Computed values

Crystal	Symmetry	Case	Functional	Remark	Result
entrance-channel complex of the gas-phase CuI + SiH2Cl2 → CuH(SiHCl2)I oxidative addition	-	spin multiplicity 1	PBE0-D3(BJ)//ωB97X-D3(BJ)	not checked against measurements	ΔH(298 K) relative to separated reactants -78.0 kJ/mol
C in place of one Si atom in the top plane of the Si-terminated IrSi(011) surface	-	axes b < a < c	rev-vdW-DF2	-	vertical position of C above the clean surface's outermost atoms -0.28 Å; C offset from the lattice site 0.52 Å; nearest-neighbor C–Ir distance 2.03 Å; Bader charge on C -0.49 e; maximum displacement of the host atoms 0.72 Å
Ru(0001), with a full layer of H in fcc hollows	-	surface Ru atom (bonded to 2 H and 9 Ru, and to Mo of the adsorbate; 0.7 Å above the adsorbate-free surface's top heavy atom) beside reacted Mo(NMe2)4 (turned into C8H25MoN4 (with H from the slab, on Ru)), coverage 0.99 per nm²	r2SCAN+rVV10	other products may be lower	shortest Ru–H bond length 1.81 Å; largest bond length d(Ru–H) 1.82 Å; shortest Ru–Ru bond 2.70 Å; largest bonded Ru–Ru distance 3.25 Å; substrate–adsorbate bond distance d(Ru–Mo) 2.31 Å
bare TiN(100)	-	dicarbonyl(cyclopentadienyl)cobalt adsorbed, 1.16 nm² cell	rev-vdW-DF2//r2SCAN+rVV10	not checked against measurements; the adsorbed molecule has a nearly broken bond	molecular adsorption energy (negative if bound) -1.88 eV
O vacancy with added N near the interface of monoclinic HfO2(001) on amorphous SiO2	-	located in the monoclinic-phase HfO2, 0.2 Å off interface #1	HSE06	one site in one model; the defect moves or rebonds away from this site; not checked against measurements	passivation reaction energy (negative if exothermic) exchanging atoms with N2 molecules (Fermi level at mid-gap of monoclinic HfO2) 2.24 eV; passivation reaction energy (negative if exothermic) from NH3, releasing 3/2 H2 (Fermi level at mid-gap of monoclinic HfO2) 3.35 eV
clean surface of amorphous HfO2	-	ligand transfer O* + Hacnac → O-H* + acnac* (acnac = 4-iminopent-2-en-2-olate), which hands acnac to a top Hf atom (originally bonded to 5 O), periodic surface cell, 1.19 nm² in area	ωB97M-V//r2SCAN+rVV10	not checked against measurements; one patch of a glass that a learned potential made	ΔE_ads before reaction (negative if bound) -2.57 eV; product energy with respect to the separated reactants -2.17 eV; reaction energy (from the separated reactants to the product, in the surface's lowest form found) -3.18 eV
the gas-phase oxidative addition PtCl2(CO) + SiH2Cl2 → Pt(SiH2Cl)Cl3(CO)	-	-	CCSD(T)//ωB97X-D3(BJ)	the same calculation in ωB97M-V missed its lab check on activation energies; part of the path wasn't followed, so the barrier may be higher; its basis overbinds saddles with such heavy atoms, so the barrier is probably too low	enthalpy of activation at 298 K measured from the separated reactants along the singlet path -22.7 kJ/mol
clean Mo(110)	-	reaction benzaldehyde → C7H5O* + H* (by C-H scission), 1.12 nm² surface unit cell, gas-phase pressure of 10 Pa	transition-state theory on r2SCAN+rVV10	this method missed its lab check on sticking probabilities	k_B T² d ln k/dT for the reaction from the adsorbed state at 250 °C 0.60 eV; log10 A (s⁻¹), reaction from the adsorbed state, 250 °C 13.0; log k (base 10, k in s⁻¹) for the surface reaction from the adsorbed state at 250 °C 7.3; log k_b (base 10, backward reaction, s⁻¹) at 250 °C 4.2; log10 of the reactive sticking coefficient at 250 °C 0.0
the aqueous equilibrium [Zn(H2O)6]²⁺ + C2H3O2⁻ ⇌ [Zn(C2H3O2)(H2O)5]⁺ + H2O	-	ligand, in any protonation state: acetate	LC-ωPBE-D3(BJ)/SMD//B3LYP-D4 with no outer waters	the same calculation in ωB97M-V/SMD missed its lab check; the method's mean absolute error on like measurements is 8.8 log units	decadic logarithm of the complexation constant at 25 °C 7.0
the gas-phase dissociative ionization e⁻ + GaMe(OAc) → GaMe + OAc⁺ (rearranged) + 2 e⁻	-	-	ωB97M-V//ωB97X-D3(BJ)	not checked against measurements	thermochemical threshold at 0 K 10.70 eV
P63mc 4H-SiC with 2.78% Te occupancy of the C sublattice (1.3×10²¹ cm⁻³)	-	periodic array of neutral dopants, site beside 4 Si (hexagonal), at the undoped r2SCAN lattice, site symmetry m, no spin-orbit coupling	r2SCAN	not checked against measurements; another form is close in energy, and other methods may prefer it; the valence band edge is ill-defined	doping-induced shift of the lowest sublevel of the split valence band edge -0.388 eV; Bloch spectral weight of the lowest level of the split VBM 14 %; energy of the second-lowest VBM-derived level in the doped crystal relative to the undoped VBM -0.305 eV; spectral weight carried by the second-lowest component of the split valence band maximum 26 %; shift on doping of the third-lowest level into which the valence band edge splits 0.196 eV; spectral weight of the third-lowest level into which the valence band edge splits 34 %
amorphous In-Ga-Zn oxide (In:Ga:Zn = 1:2:1)	-	Zn atom (neighbours O at 1.91, 1.94, 1.96 and 2.15 Å; nearest metal Ga at 2.90 Å; 3.14 Å from the defect) at an O vacancy (charge +2; the missing O was bonded to 3 Ga; nearest metals Ga at 2.0 Å, Ga at 2.1 Å, Ga at 2.2 Å, Zn at 2.7 Å and Zn at 3.1 Å)	r2SCAN	such values missed their lab check; a learned potential made the glass	⁶⁷Zn quadrupole coupling C_Q (eQV_zz/h) 27.5 MHz; EFG asymmetry parameter η 0.58
Ta	Im-3m	pulled along [100] under a steady isostatic pressure of 4 GPa, otherwise free to deform, stress and strain zeroed after pressurization	r2SCAN	-	dilatation at 1% applied strain in tension 0.2 %; dilatation at 2.5% applied strain in tension 0.6 %; dilatation at 5% applied strain in tension 1.4 %; dilatation at 7.5% applied strain in tension 2.0 %; dilatation at 10% applied strain in tension 2.7 %; dilatation at 12.5% applied strain in tension 3.3 %
H atom loss from gaseous SiH3(OH) to form SiH2(OH)	-	-	r2SCAN-D4//ωB97X-D3(BJ)	not checked against measurements	bond dissociation energy (BDE) at 0 K 3.73 eV
single gas-phase pair of neutral Al and Ag atoms	-	lowest-lying state found, measured from the free-atom dissociation limit	scalar-relativistic LDA	not checked against measurements	interaction energy ΔE_int at 1.8 Å 0.079 eV; interaction energy ΔE_int at 2 Å -1.851 eV; interaction energy ΔE_int at 2.2 Å -2.608 eV
gaseous GeF2I2	-	name: difluorodiiodogermane	binary-encounter-Bethe (BEB) theory on Hartree-Fock orbitals with an ωB97M-V threshold	not checked against measurements	Maxwellian EII rate coefficient at kT_e = 2 eV 3.7e-16 m³/s; Maxwellian EII rate coefficient at kT_e = 3 eV 3.2e-15 m³/s; Maxwellian EII rate coefficient at kT_e = 5 eV 2e-14 m³/s; Maxwellian EII rate coefficient at kT_e = 10 eV 1e-13 m³/s